2×2 adatom structure of clean Si(111), band of the Si-H stretch of SiH bonded to two Cl and Si (one mode per cell) at the reacting site after the step SiH2Cl2(g) → SiHCl2* + H* (at an adatom and the nearest rest atom (bare Si and bare Si)), 1.5 nm² per periodic cell | r2SCAN+rVV10 (remark: the product may have lower forms) | harmonic wavenumber 2225 cm-1 | anharmonic wavenumber (Morse estimate) 2146 cm-1 | harmonic wavenumber with D in place of H 1602 cm-1
pristine Ru(0001), band of the skeletal bend at C bonded to O and Ru (mixed with the skeletal bend at Ru bonded to C and 9 Ru; 2 modes per cell) at the reacting site after the step Ni(CO)4 → Ni(CO)3* + CO*, 1.0 nm² per periodic cell | rev-vdW-DF2 (remark: such values missed their lab check in r2SCAN+rVV10; the product may have lower forms) | harmonic wavenumber (intensity-weighted mean) 409 cm-1
θ-Al2O3 (No. 12), defect pair of interstitial H and the O vacancy, charge +1, at a 3-fold site of O, Cs symmetry, local vibrational mode: the only one, mainly a stretch of Al-H | r2SCAN (remark: the H fills the vacancy) | harmonic wavenumber 1542 cm-1 | harmonic wavenumber (D in place of the defect's H) 1109 cm-1
α-quartz SiO2(10-10) with 7.6 vicinal silanols per nm², band of the rock of CH3 bonded to Si (mixed with the antisymmetric Si-C stretch of CH3 bonded to Si; motion of the slab's own bonds; the 3rd highest in wavenumber of 3 such; 2 modes per cell) at the reacting site after the step O-H* + SiMe3(NMe2) → O-SiMe3* + HNMe2, 1.3 nm² cell | PBEsol (remark: such values missed their lab check in r2SCAN+rVV10; the product may have lower forms; less sure, as it couples to atoms that were held) | harmonic wavenumber (intensity-weighted mean) 661 cm-1
amorphous InGaZnO4 surface carrying 6.9 × 10¹⁴ OH/cm², band of the bend of OH bonded to Ga (one mode per cell) at the reacting site before the step O-Si(SiCl3)Cl2* + H2O → O-Si(SiCl3)Cl(OH)* + HCl (earlier: Si2Cl6 binds at O-H and loses Cl as HCl; SiCl3 = trichlorosilyl), 1.2 nm² per periodic cell | r2SCAN+rVV10 (remark: such values missed their lab check in r2SCAN+rVV10; one small patch, and a learned potential made the glass) | harmonic wavenumber 864 cm-1
β-Si3N4(0001) surface terminated with 6.0 NH2 and 6.0 NH per nm², gain peak (mostly the antisymmetric N-H stretch of weakly hydrogen-bonded NH2 bonded to Hf and Si; the higher in wavenumber of 2 such) in the infrared difference spectrum (after less before, reacting groups only, field normal to the surface, 20 cm-1 line width) of the step N-HfCl2(NH2)* + NH3 → N-HfCl(NH2)2* + HCl (earlier: HfCl4 binds at N-H and loses Cl as HCl, then NH3 replaces the grafted group's Cl with NH2, releasing HCl), 1.5 nm² per periodic cell | r2SCAN+rVV10 (remark: such values missed their lab check in r2SCAN+rVV10; the product may have lower forms) | harmonic wavenumber 3599 cm-1
hydroxylated hexagonal La2O3(0001) with 10.0 × 10¹⁴ OH per cm², band of the bend of OH bonded to three La (the highest in wavenumber of 4 such; one mode per cell) at the reacting site before the step O-H* + HfCl4 → O-HfCl3* + HCl, 1.2 nm² per periodic cell | rev-vdW-DF2 (remark: such values missed their lab check in r2SCAN+rVV10; one of several forms of this termination) | harmonic wavenumber 737 cm-1
pristine Rh(111), band of the symmetric C-H stretch of CH3 bonded to C (the lower in wavenumber of 2 such; one mode per cell) at the reacting site after the step ZnEt2 → ZnEt* + Et*, 1.0 nm² per periodic cell | r2SCAN+rVV10 (remark: such values missed their lab check in r2SCAN+rVV10; the product may have lower forms) | harmonic wavenumber 2901 cm-1 | anharmonic wavenumber (Morse estimate) 2759 cm-1 | harmonic wavenumber with D in place of H 2087 cm-1